Calculated properties

DFT-LDA predicts that perovskite BaTiO₃ with 2 K for Ba and 2 Ta for Ti per 8 formula units (quasi-random site occupation (one cell), zero-stress geometry) (remark: not checked against measurements) has a relative energy ΔE referenced to 0.75 perovskite BaTiO₃ and 0.25 perovskite KTaO₃ of 49.9 meV per formula unit.